Calculated properties

Formula & Space group & System & Functional & Result \\
\hline
CdTi(BO3)2 & R-3, rhombohedral & - & HSE06 with spin-orbit coupling where it matters, at 300 K & HSE06 electron DOS mass 5.77 mₑ \\
hR24-WB3 & - & Ni at infinite dilution & r²SCAN & nickel heat of solution 2.30 eV; nickel solution energy E_sol at saturation 2.74 eV; relaxation volume of the Ni solute -0.9 Å^3 \\
CaAl2S4 & Imma, orthorhombic & - & r²SCAN & magnetization M 0.00 μB/atom \\
Sr3Ga2O6 & I4/mmm, tetragonal & - & r²SCAN+U & shear modulus G 61 GPa; modulus of elasticity in tension 158 GPa \\